r²SCAN on r²SCAN+rVV10 geometries run on clean W(110) surface, surface W atom (bonded to 10 W, and to C and Pt of the adsorbate; 0.1 Å above the adsorbate-free surface's top heavy atom) beside reacted Pt(MeCp)Me3 (split into C8H13Pt (on W) and CH3 (on W)), coverage 0.88 × 10¹⁴ cm⁻² (remark: other products may be lower) finished: ground-state Bader charge of W = 0.30 e, Bader charge on core-ionised W, counting the hole's positive charge = -0.28 e
r2SCAN run on 2H-WS₂, Cl(S)-Hᵢ pair, 2H polytype, experimental lattice constants, charge state 0 finished: Bader charge on a single W atom at 2.5 Å from the defect centre, the lower of 2 distinct values there = 1.27 e, 2-atom average QTAIM charge for the higher-valued of 2 kinds of W site 2.5 Å from the defect centre = 1.38 e, mean net Bader charge of 2 sulfur atoms located 3.0 Å from the center of the defect (algebraically lower of 2 site types there) = -0.70 e, S QTAIM charge (single atom, 3.0 Å from the defect centre, higher-valued of 2 site types there) = -0.66 e, S Bader charge (mean of 2 atoms, 3.2 Å from defect centre) = -0.69 e, S Bader charge (mean of 2 atoms, 3.5 Å from defect centre) = -0.65 e